First-principles data

crystal & symmetry & functional & result \\
\hline
GaAs incorporating 15% GaP and 10^19.3 beryllium atoms per cm³, grown at 720 °C with anion share 0.9 under a hydrogen pressure of 10^−1 bar and subsequently heat-treated at 550 °C & - & VASP (PBEsol) & log10 of the holes per cm³ 19.30 \\
K2NiF4-type Cs2CdCl4 & I4/mmm & r2SCAN & magnetic moment 0.00 μB per atom \\